{"compound": "O vacancy with 2 added H atoms near the amorphous Al2O3/amorphous SiO2 interface", "system": "distance from interface 1 into the amorphous Al2O3: 1.2 Å", "method": "DFT (r2SCAN)", "remark": "one site in one model; a nearby site is lower; a lower state of another sort isn't counted; includes a wider rearrangement of the stack; a lower structure may be missing; not checked against measurements", "binding energy (positive if bound) relative to 2 separate atoms of interstitial H 2.1 Å into the amorphous Al2O3 (Fermi level at mid-gap of amorphous Al2O3) [eV]": 1.67}